orthorhombic SrLaAu3 in Cmcm by r²SCAN -> computed SOC-corrected band gap 0.00 eV
tetragonal Hf2Nb2Rh in I4/mmm by r²SCAN -> interband ε_2 at 3 eV 16, interband ε_2 at 5 eV 13